First-principles data

- surface-bound Al(2,4-pentanedionate)I2 on CoAl (110), Al/Co-terminated, acac: acetylacetonate: optB88-vdW//rev-vdW-DF2 (remark: the same calculation in rev-vdW-DF2 missed its lab check; an adsorbate has partly split; some starts fell apart, so it may be short-lived) surface binding energy of the adsorbate, Eb (negative if bound) -3.24 eV, formation energy relative to Al(s), CH₄(g), H₂O(g), HI(g) and H₂(g) -2.22 eV
- Si(100)-(2×1):H with one H per dimer atom, PCl3 adsorbed, in-plane cell area 1.18 nm²: optB88-vdW//r2SCAN+rVV10 (remark: not checked against measurements) adsorption energy for molecular (undissociated) adsorption, negative if favorable -0.43 eV
- amorphous In-Ga-Zn-O (In:Ga:Zn = 1:3:2), mean spectrum of 8 random O atoms, defect-free, melt-quenched sample 2, broadened by 1 eV, energy scale aligned to the experimental peak of ZnO: r2SCAN with a full core hole (remark: not checked against measurements; a learned potential made the glass) peak photoabsorption cross section in the single-peaked O K-edge spectrum 1.06 Mb
- amorphous In-Ga-Zn-O (In:Ga:Zn = 4:2:3), Zn atom (neighbours O at 1.85, 1.90 and 1.95 Å; nearest metal Zn at 3.03 Å; 2.69 Å from the defect) at an O vacancy (charge +2; the missing O was bonded to 2 In, 1 Ga and 1 Zn; nearest metals Ga at 2.1 Å, In at 2.4 Å, In at 2.5 Å, Zn at 2.7 Å and In at 3.0 Å): HSE06 on r2SCAN geometries (remark: such values missed their lab check; a learned potential made the glass) zinc-67 quadrupolar coupling C_Q 55.0 MHz, η (EFG) 0.40
- bare Cu(111), inhibitor layer of trichloro(propyl)silane (bound by Si(nPr)Cl3 → SiC3H7Cl2* + Cl*), 1.48 nm² cell: r2SCAN+rVV10 (remark: this method missed its lab check on layers' densities and losses) θ_sat, until sites run out or further molecules gain over 0.5 eV less than the first 2.0 molecules per nm²
- 3C-silicon carbide, substitutional F impurity at the C site, lowest-energy configuration for each charge state: HSE06 (remark: not checked against measurements) ε(+2/+1) − Ev 1.20 eV, rate of change with pressure of ET − EV for the (+2/+1) level -4 meV/GPa, linear pressure coefficient of E_CBM − ε(+2/+1) 2 meV/GPa
- monoclinic (P21/c) HfO2 with Be on 6.25% of the cation sites and compensating vacancies on 3.12% of the O sites, stress-free, one quasi-random Hf30Be2O62 cell: r2SCAN (remark: not checked against measurements) pseudocubic short-axis length 5.126 Å, intermediate axis length of the pseudocubic unit cell 5.145 Å, maximum pseudocubic lattice parameter 5.314 Å
- amorphous In-Ga-Zn-O (In:Ga:Zn = 5:1:3), O atom (bonded to 2 In and 2 Zn at 1.94 to 2.40 Å), defect-free, melt-quenched sample 3: r2SCAN (remark: such values missed their lab check; a learned potential made the glass) ¹⁷O quadrupole coupling constant (C_Q) -1.58 MHz, η (EFG) 0.28
- wurtzite ZnO (space group P63mc), Rh on Zn's site: DD-RSH-CAM (remark: less sure for a partly filled d or f shell; a charge may not be stable; the host's gap may be too wide) ε(+2/+1) − Ev 1.65 eV, Ec − ε(+2/+1) 2.30 eV, ε(+1/0) − Ev 1.88 eV, donor ionization energy (+1/0) 2.06 eV
- an N dangling bond (backed by three Ga) with added H near the interface of Al2O3 on GaN(0001), 1.2 Å into the GaN from interface 2, the N face, (000-1), of GaN against Al2O3: r2SCAN (remark: one site in one model; this method missed its lab check) N–H separation at charge state 0 1.022 Å, harmonic N-H stretching-mode wavenumber (q = 0) 3422 cm-1, anharmonic N-H stretch wavenumber, charge state 0 3274 cm-1, N-D stretch frequency in the harmonic approximation, charge state 0 2501 cm-1, anharmonically corrected N-D stretch wavenumber for charge state 0 2421 cm-1
- [Co(H₃SiO₄)(H₂O)₅]2+ cation in aqueous media, octahedral, singlet, ligand bound by 1 O, protonated at O ×3; ligand, in any protonation state: silicate: B3LYP-D4/C-PCM with no outer waters length of the O–H bond to the most positive H atom 0.975 Å, zero-point vibrational energy (ZPVE) 472.2 kJ/mol, co-ordination number of the cobalt centre 6
- clean Mo(110), reaction GaMe3 → C3H8Ga* + H* (by C-H scission; GaMe3 = trimethylgallium) at a full inhibitor layer of butanethiol (bound by BuSH → C4H9S* + ½ H2; 5.9 per nm²), at a gas pressure of 10 Pa, in a 1.54 nm² simulation cell: transition-state theory on rev-vdW-DF2//r2SCAN+rVV10 (remark: not checked against measurements; an unconfirmed saddle; with estimated vibrations) Arrhenius activation energy at 250 °C, relative to the adsorbed state 2.44 eV, decadic logarithm of the rate coefficient in s⁻¹ for reaction out of the adsorbed state at 250 °C -12.6, log10 of the reverse rate constant in s⁻¹ at 250 °C 3.9, lg of the reactive collision probability at the surface at 250 °C -26.4